B20 CoSi, at 4 GPa | DFT (PBE) | calculated energy gap 0.0 eV
Ca2In2O5 in Ima2, -1% biaxial strain in the (001) plane | HSE06@PBE | calculated energy gap 2.3 eV